Simulation summary

| Formula | Symmetry | System | Functional | Remark | Result |
|---|---|---|---|---|---|
| Ba3Mg4La | P4/mmm | Y at the La position, site fraction 1/4 | r2SCAN+D3(BJ)-ATM | - | energy of substitution 0.02 eV |
| RbLiZnSe2 | I-4m2 | Sb at the Se position, site fraction 1/18 | HSE06 | - | lattice parameter a 4.177 Å; unit cell dimension c 14.42 Å; average distance from the dopant site to its 4 nearest neighbors 2.750 Å; change in cell volume per atom 1.608 % |
| Sc2SiTe | R-3m | (10-10) surface, 5.7 Å film | HSE06 | - | density of states N(E) averaged over approximately EF ± 0.2 eV 0.609 states/eV per atom |
| YPt2Sn | - | (10-10) thin film, thickness ≈ 12 Å, Pd substituted for the outermost Pt | optPBE-vdW | - | density of states N(E) averaged over approximately EF ± 0.2 eV 0.392 states/eV per atom |
| WTi3O8 | Pmm2 | neutral F interstitial, pure-element reservoirs, 24-atom supercell | HSE06 | doubtful: it includes the strain energy of another functional's geometry | ΔEf -3.61 eV |
| ordered BaMgAgAl0.5Ga0.5 | Pm | - | PBEsol | - | theoretical energy gap 0.00 eV |
| lithium sulfate | Cmcm | - | HSE06 | - | lattice parameter a 5.542 Å; b-axis lattice constant 8.154 Å; unit cell dimension c 6.096 Å |
| NpFe4Al8 | I4/mmm | Si at the Al position (14-fold site), 6.25% Si-doped | HISS | - | density of states N(E) averaged over approximately EF ± 0.4 eV 0.246 states/eV per atom; spin polarization around the Fermi energy -9.65 %; cell spin magnetic moment 27.4 μB; highest spin magnetic moment among all atomic sites 3.626 μB |